Relaxed structures from a DFT study of In on B's site at the B core of the 30° Shockley partial in BAs (F-43m)

They can include metastable forms and reference structures, such as a clean host or a free molecule. Learned potentials proposed many of the starting structures, and made any amorphous part.

The defect in the dipole's cell (As288B287In, charge +2), relaxed in r2SCAN:
576
Lattice="18.0959 -16.6167 0.8433 17.1672 16.6167 -0.6945 0 0 13.5337" pbc="T T T"
As 10.553 7.949 -0.276
B 12.532 8.627 -0.175
B 24.257 8.641 -0.21
As 12.557 10.713 -0.158
B 14.578 3.101 -0.059
As 14.528 5.173 -0.118
As 20.397 5.178 -0.095
B 16.483 5.861 -0.096
B 22.336 5.876 -0.137
As 16.466 7.935 -0.11
As 22.317 7.938 -0.147
B 18.421 8.623 -0.104
As 18.43 10.696 -0.08
B 14.531 11.394 -0.092
B 20.381 11.383 -0.098
As 18.507 2.413 -0.023
B 20.443 3.108 -0.048
As 14.587 13.473 -0.017
As 20.41 13.455 -0.042
B 16.557 14.168 0.003
As 16.659 -0.352 0.086
B 12.798 0.333 0.077
B 18.589 0.34 0.064
B 22.629 -2.41 0.208
As 10.905 -0.385 0.152
As 26.323 -3.132 0.303
B 10.939 -2.47 0.257
B 9.051 -5.299 0.404
B 26.61 -5.198 0.434
As 9.052 -3.279 0.398
As 7.089 -5.933 0.499
B 5.18 -2.472 0.607
In 28.607 -2.356 0.748
As 5.23 -0.37 0.741
B 3.347 0.354 0.828
As 34.782 -0.353 0.975
B 32.865 0.355 1.029
As 3.549 2.436 1.01
B 5.553 3.111 1.083
As 5.594 5.189 1.156
As 28.9 0.014 1.263
B 29.119 3.208 1.317
As 29.142 5.254 1.338
B 7.58 5.851 1.318
B 9.565 8.661 1.38
As 9.647 2.365 1.497
As 27.158 2.589 1.514
As 11.564 5.169 1.49
As 23.32 5.196 1.542
B 25.25 5.92 1.451
As 13.521 7.937 1.535
As 25.237 7.967 1.454
As 21.433 2.421 1.644
B 11.607 3.09 1.562
B 23.359 3.128 1.583
As 17.47 5.173 1.606
B 13.53 5.858 1.553
B 19.417 5.863 1.596
As 19.397 7.932 1.584
B 15.485 8.625 1.577
B 21.344 8.621 1.556
As 15.502 10.703 1.604
As 21.344 10.684 1.574
B 17.464 11.392 1.621
As 8.095 -0.562 1.746
As 25.404 -0.287 1.741
B 21.528 0.348 1.725
As 15.574 2.411 1.658
B 17.519 3.102 1.657
As 17.512 13.469 1.689
B 19.466 14.163 1.675
As 13.745 -0.36 1.802
As 19.594 -0.349 1.758
B 9.905 0.314 1.81
B 15.676 0.339 1.769
As 15.796 -14.162 1.868
B 17.753 -13.472 1.851
As 17.8 -11.397 1.915
B 19.761 -10.714 1.927
As 15.848 -5.872 1.937
B 17.794 -5.185 1.923
As 17.743 -3.113 1.872
B 13.836 -2.432 1.887
B 19.685 -2.422 1.868
B 13.92 -10.688 1.968
As 13.921 -8.626 1.984
As 19.775 -8.637 1.952
B 21.738 -7.956 1.991
B 15.867 -7.941 1.951
As 21.725 -5.876 1.972
B 11.944 -5.209 1.994
B 23.685 -5.181 2.03
As 11.911 -3.141 1.951
As 23.602 -3.094 1.98
B 25.532 -2.365 2.006
As 25.69 -8.667 2.133
B 10.022 -7.976 2.084
As 10.014 -5.926 2.088
B 8.071 -2.567 2.079
As 27.672 -5.85 2.193
B 6.119 -5.252 2.214
B 27.139 0.653 2.21
As 6.132 -3.199 2.25
B 29.692 -5.239 2.399
B 6.348 0.319 2.41
As 2.392 -0.359 2.503
B 31.79 -2.438 2.572
B 0.474 0.353 2.555
As 29.881 -3.193 2.687
As 31.92 -0.338 2.719
As 6.556 2.386 2.768
B 30.07 0.442 2.857
As 30.103 2.522 2.977
B 8.578 3.027 3.093
As 8.578 5.135 3.054
B 10.553 5.848 3.146
B 28.168 5.936 3.051
As 10.554 7.946 3.111
B 26.196 3.321 3.17
As 26.201 5.317 3.151
B 22.343 5.874 3.245
As 22.321 7.937 3.235
B 12.538 8.604 3.224
B 24.265 8.631 3.175
As 12.618 2.401 3.302
As 24.322 2.464 3.283
B 14.573 3.097 3.326
B 20.45 3.107 3.334
As 14.525 5.171 3.265
As 20.402 5.176 3.287
B 16.482 5.86 3.288
As 16.467 7.935 3.273
B 18.423 8.623 3.279
As 12.562 10.68 3.254
As 18.434 10.697 3.302
B 14.534 11.392 3.302
B 20.387 11.386 3.284
As 20.425 13.46 3.339
B 18.611 0.341 3.443
B 24.36 0.369 3.384
As 18.513 2.413 3.359
As 14.629 13.475 3.407
B 16.58 14.169 3.413
As 18.708 -14.172 3.533
As 16.677 -0.351 3.465
As 22.47 -0.336 3.455
B 12.739 0.332 3.481
B 20.682 -13.476 3.552
B 14.867 -13.436 3.591
As 14.893 -11.374 3.643
As 20.735 -11.402 3.62
B 16.839 -10.696 3.617
As 16.845 -8.627 3.639
B 18.797 -7.944 3.64
As 18.779 -5.873 3.625
B 14.868 -5.188 3.629
B 20.73 -5.186 3.645
As 14.822 -3.119 3.58
As 20.667 -3.112 3.593
B 10.925 -2.457 3.644
B 16.757 -2.424 3.552
B 22.6 -2.408 3.619
As 10.807 -0.392 3.556
B 22.711 -10.724 3.679
As 22.731 -8.64 3.698
B 12.945 -7.945 3.688
As 12.929 -5.884 3.675
As 11.003 -8.639 3.754
B 24.705 -7.954 3.792
As 24.708 -5.856 3.753
B 9.027 -5.235 3.793
B 26.688 -5.14 3.841
As 9.014 -3.168 3.79
As 26.71 -3.036 3.773
As 7.088 -5.929 3.884
B 5.211 -2.476 3.987
B 27.221 0.594 4.026
As 5.346 -0.389 4.099
B 28.763 -2.385 4.196
B 3.42 0.345 4.183
As 34.767 -0.351 4.389
As 28.99 -0.295 4.443
B 32.845 0.362 4.447
As 3.563 2.431 4.385
B 5.56 3.106 4.455
As 5.6 5.188 4.534
As 27.213 2.54 4.742
B 29.134 3.225 4.677
As 29.145 5.262 4.718
B 7.583 5.853 4.698
B 9.566 8.658 4.767
As 9.621 2.354 4.887
B 11.594 3.078 4.947
As 11.559 5.16 4.875
As 23.317 5.2 4.937
B 13.53 5.845 4.941
B 25.245 5.93 4.871
As 13.524 7.922 4.923
As 25.235 7.973 4.862
B 21.343 8.619 4.938
As 25.52 -0.275 5.008
As 15.578 2.409 5.037
As 21.427 2.423 5.038
B 17.52 3.101 5.037
B 23.351 3.132 4.978
As 17.471 5.172 4.987
B 19.418 5.862 4.978
As 19.398 7.93 4.966
B 15.487 8.618 4.962
As 15.508 10.696 4.99
As 21.342 10.681 4.959
B 17.47 11.389 5.005
B 15.686 0.338 5.137
B 21.51 0.351 5.134
As 17.533 13.465 5.077
B 19.483 14.163 5.059
B 17.755 -13.468 5.242
As 13.762 -0.36 5.166
As 19.583 -0.348 5.161
B 9.797 0.301 5.247
As 15.798 -14.161 5.263
As 17.802 -11.394 5.3
B 19.763 -10.708 5.313
As 19.78 -8.632 5.336
B 15.867 -7.94 5.336
As 15.847 -5.872 5.322
B 17.792 -5.184 5.309
As 11.914 -3.141 5.327
As 17.738 -3.112 5.26
As 23.673 -3.081 5.331
B 13.837 -2.432 5.264
B 19.677 -2.421 5.259
B 13.921 -10.684 5.35
As 13.922 -8.624 5.369
B 21.745 -7.946 5.375
As 21.738 -5.866 5.353
B 11.946 -5.209 5.372
B 23.704 -5.166 5.409
B 25.646 -2.343 5.36
As 25.695 -8.663 5.516
B 10.021 -7.974 5.459
As 10.015 -5.927 5.454
B 8.046 -2.561 5.546
As 27.676 -5.856 5.583
B 6.115 -5.257 5.602
As 6.12 -3.208 5.649
B 29.662 -5.195 5.761
As 29.704 -3.1 5.884
B 31.706 -2.429 5.923
As 8.036 -0.557 5.911
As 2.426 -0.359 5.865
B 6.236 0.337 5.851
B 0.508 0.356 5.922
As 31.814 -0.334 6.121
B 29.859 0.392 6.222
As 6.531 2.398 6.162
As 30.036 2.477 6.34
As 8.573 5.138 6.439
B 28.171 5.923 6.434
B 8.567 3.033 6.48
B 26.268 3.128 6.528
As 26.238 5.21 6.522
B 10.552 5.847 6.53
As 10.555 7.944 6.491
As 14.531 5.163 6.647
B 22.335 5.877 6.631
As 22.317 7.939 6.621
B 12.533 8.621 6.59
B 24.256 8.643 6.562
As 12.552 10.708 6.61
B 24.509 0.381 6.735
As 12.628 2.4 6.681
As 18.505 2.414 6.744
As 24.347 2.443 6.656
B 14.58 3.094 6.706
B 20.441 3.11 6.719
As 20.396 5.179 6.673
B 16.485 5.857 6.671
As 16.471 7.931 6.657
B 18.425 8.62 6.662
As 18.435 10.692 6.687
B 14.529 11.394 6.674
B 20.385 11.382 6.668
As 20.422 13.455 6.725
As 22.554 -0.336 6.815
B 12.798 0.331 6.843
B 18.587 0.342 6.83
As 14.59 13.475 6.752
B 16.563 14.169 6.772
As 18.721 -14.171 6.913
B 20.692 -13.476 6.931
B 16.745 -2.424 6.936
As 10.904 -0.385 6.918
As 16.657 -0.352 6.852
B 14.83 -13.465 6.973
As 14.875 -11.392 7.026
As 20.74 -11.402 7.001
B 16.829 -10.706 7.001
As 16.842 -8.633 7.022
B 18.796 -7.946 7.023
As 18.782 -5.872 7.007
B 14.861 -5.189 7.013
B 20.738 -5.183 7.024
As 14.812 -3.118 6.964
As 20.692 -3.108 6.963
B 10.938 -2.47 7.024
B 22.649 -2.408 6.979
B 22.714 -10.726 7.06
As 10.995 -8.64 7.139
As 22.734 -8.641 7.08
B 12.94 -7.949 7.072
As 12.922 -5.885 7.06
As 24.708 -5.855 7.136
B 24.706 -7.953 7.174
B 9.05 -5.298 7.172
B 26.681 -5.134 7.224
As 9.052 -3.279 7.165
As 26.686 -3.019 7.169
As 7.089 -5.932 7.268
B 5.188 -2.471 7.373
B 28.708 -2.374 7.533
As 5.233 -0.37 7.508
B 3.35 0.356 7.596
As 34.782 -0.352 7.742
B 32.863 0.357 7.795
As 3.552 2.437 7.777
B 5.554 3.112 7.849
As 28.856 -0.296 7.938
As 5.596 5.19 7.923
B 29.115 3.189 8.078
As 29.138 5.24 8.103
B 7.58 5.852 8.083
B 9.566 8.653 8.147
B 25.25 5.916 8.22
As 25.237 7.965 8.224
As 9.647 2.364 8.264
As 27.182 2.522 8.266
B 11.607 3.087 8.328
B 23.358 3.129 8.35
As 11.565 5.164 8.255
As 23.319 5.195 8.309
B 13.534 5.847 8.314
As 13.527 7.919 8.289
B 15.487 8.619 8.34
B 21.343 8.621 8.324
As 21.345 10.684 8.342
As 15.574 2.409 8.426
As 21.431 2.422 8.41
B 17.518 3.101 8.424
As 17.47 5.173 8.374
B 19.416 5.863 8.364
As 19.398 7.931 8.352
As 15.507 10.698 8.365
B 17.468 11.39 8.384
As 17.528 13.467 8.445
B 19.477 14.163 8.437
As 8.095 -0.562 8.514
As 19.591 -0.349 8.522
As 25.394 -0.296 8.513
B 15.675 0.339 8.536
B 21.524 0.35 8.488
As 15.798 -14.168 8.634
B 17.754 -13.471 8.618
As 17.738 -3.114 8.633
B 19.677 -2.422 8.624
As 13.744 -0.36 8.57
B 9.905 0.314 8.576
As 17.801 -11.398 8.681
B 13.915 -10.696 8.735
B 19.762 -10.712 8.694
As 19.778 -8.637 8.717
B 15.864 -7.944 8.717
As 15.846 -5.875 8.702
As 21.731 -5.873 8.734
B 17.791 -5.186 8.688
As 11.91 -3.14 8.719
As 23.653 -3.096 8.717
B 13.834 -2.432 8.654
As 13.918 -8.632 8.75
B 21.742 -7.952 8.756
B 11.943 -5.208 8.762
B 23.693 -5.177 8.791
B 8.072 -2.567 8.848
B 25.611 -2.362 8.767
As 25.693 -8.665 8.899
B 10.02 -7.973 8.852
As 10.012 -5.925 8.857
B 27.164 0.565 8.949
As 27.676 -5.863 8.957
B 6.12 -5.251 8.982
As 6.134 -3.199 9.019
B 29.666 -5.207 9.126
As 29.71 -3.116 9.175
B 6.349 0.319 9.178
B 31.721 -2.441 9.286
As 2.393 -0.359 9.268
B 0.473 0.353 9.319
As 31.907 -0.353 9.47
As 6.556 2.386 9.534
B 30.026 0.35 9.564
As 30.083 2.457 9.71
As 8.577 5.133 9.82
B 28.166 5.928 9.811
B 8.577 3.026 9.859
B 26.208 3.282 9.919
As 26.206 5.29 9.908
B 10.553 5.844 9.911
As 10.554 7.939 9.872
B 24.264 8.631 9.942
As 24.321 2.457 10.045
As 14.525 5.171 10.032
B 22.342 5.874 10.012
As 16.467 7.934 10.04
As 22.321 7.937 10.003
B 12.54 8.595 9.956
B 18.422 8.623 10.046
As 12.565 10.661 9.965
B 24.348 0.368 10.148
As 12.618 2.401 10.07
As 18.513 2.413 10.127
B 14.573 3.098 10.093
B 20.449 3.107 10.101
As 20.402 5.177 10.055
B 16.481 5.86 10.055
As 18.434 10.697 10.069
B 14.533 11.387 10.055
B 20.387 11.386 10.051
As 14.625 13.473 10.114
As 20.425 13.46 10.105
B 16.579 14.166 10.143
As 16.677 -0.351 10.232
As 22.462 -0.339 10.215
B 12.739 0.332 10.248
B 18.61 0.341 10.209
As 18.709 -14.173 10.298
B 14.851 -13.463 10.35
B 20.682 -13.477 10.318
As 14.821 -3.12 10.346
As 20.66 -3.117 10.335
B 16.756 -2.424 10.317
B 22.59 -2.414 10.343
As 10.808 -0.392 10.324
As 14.882 -11.392 10.406
As 20.734 -11.404 10.386
B 16.831 -10.707 10.382
B 22.709 -10.726 10.445
As 16.84 -8.635 10.404
B 18.793 -7.95 10.405
As 12.928 -5.886 10.441
As 18.775 -5.877 10.388
B 14.866 -5.19 10.395
B 20.725 -5.19 10.404
B 10.925 -2.457 10.412
As 11.001 -8.644 10.518
As 22.729 -8.644 10.464
B 12.943 -7.949 10.453
As 24.702 -5.865 10.515
As 26.684 -3.046 10.538
B 24.702 -7.96 10.556
B 9.027 -5.234 10.561
B 26.678 -5.151 10.597
As 9.014 -3.168 10.559
As 7.088 -5.929 10.651
B 5.211 -2.475 10.755
B 28.745 -2.407 10.83
B 27.221 0.55 10.775
As 5.346 -0.389 10.866
B 3.418 0.344 10.949
As 34.759 -0.355 11.147
As 28.986 -0.328 11.205
B 32.834 0.354 11.206
As 3.561 2.429 11.152
B 5.559 3.104 11.221
As 5.597 5.184 11.301
B 29.13 3.203 11.416
As 27.212 2.507 11.502
As 29.142 5.249 11.472
B 7.581 5.847 11.464
B 9.562 8.65 11.53
As 11.558 5.163 11.642
B 25.248 5.921 11.626
As 25.237 7.967 11.623
As 9.621 2.355 11.654
B 11.594 3.08 11.714
B 23.352 3.13 11.741
As 23.317 5.197 11.701
B 13.527 5.854 11.704
B 19.417 5.863 11.745
As 13.519 7.932 11.681
As 19.396 7.931 11.734
B 15.485 8.622 11.726
B 21.342 8.619 11.706
As 21.34 10.681 11.727
As 25.495 -0.292 11.765
As 15.577 2.411 11.806
As 21.427 2.421 11.803
B 17.52 3.102 11.805
As 17.47 5.174 11.755
As 15.504 10.7 11.75
B 17.466 11.39 11.769
As 17.518 13.466 11.831
B 19.473 14.162 11.821
As 13.762 -0.36 11.933
As 19.582 -0.349 11.926
B 15.686 0.339 11.905
B 21.507 0.348 11.898
As 15.793 -14.168 12.022
B 17.75 -13.472 12.005
As 17.74 -3.114 12.023
B 13.839 -2.432 12.031
B 19.68 -2.423 12.016
B 9.797 0.302 12.014
As 17.797 -11.399 12.065
B 13.918 -10.692 12.113
B 19.758 -10.714 12.078
As 13.92 -8.629 12.133
As 19.773 -8.639 12.101
B 21.735 -7.958 12.139
B 15.866 -7.943 12.101
As 15.846 -5.874 12.088
As 21.721 -5.879 12.115
B 11.946 -5.21 12.139
B 17.791 -5.186 12.074
As 11.915 -3.142 12.094
As 23.591 -3.099 12.054
B 25.514 -2.372 12.058
B 10.022 -7.977 12.223
As 10.015 -5.929 12.219
B 23.679 -5.186 12.164
As 25.688 -8.673 12.282
As 27.667 -5.868 12.335
B 8.044 -2.561 12.315
B 6.114 -5.257 12.369
As 6.118 -3.208 12.418
As 29.844 -3.236 12.363
B 29.687 -5.272 12.469
B 31.756 -2.446 12.636
As 2.421 -0.36 12.63
B 6.234 0.337 12.618
As 8.035 -0.557 12.679
B 0.502 0.351 12.684
As 31.812 -0.341 12.883
As 6.53 2.398 12.929
B 29.877 0.436 12.98
As 30.052 2.513 13.088
B 8.567 3.033 13.247
As 8.573 5.139 13.207
B 28.173 5.916 13.193
B 26.262 3.133 13.287
As 26.238 5.212 13.28
B 10.552 5.85 13.297
As 12.627 2.403 13.449
As 24.345 2.441 13.42
B 24.506 0.379 13.5
As 22.55 -0.338 13.581
As 18.715 -14.176 13.678
B 14.84 -13.452 13.734
B 20.685 -13.483 13.697
As 14.817 -3.119 13.731
As 20.681 -3.11 13.73
B 16.751 -2.425 13.703
As 14.88 -11.383 13.791
As 20.733 -11.411 13.767
B 16.831 -10.703 13.767
B 22.704 -10.74 13.827
As 22.716 -8.662 13.846
As 16.842 -8.631 13.789
B 12.941 -7.95 13.837
B 18.795 -7.947 13.79
As 12.923 -5.886 13.826
As 18.78 -5.873 13.774
B 14.863 -5.189 13.779
B 20.734 -5.186 13.791
As 10.997 -8.644 13.902
B 24.679 -7.989 13.94
As 24.664 -5.911 13.899
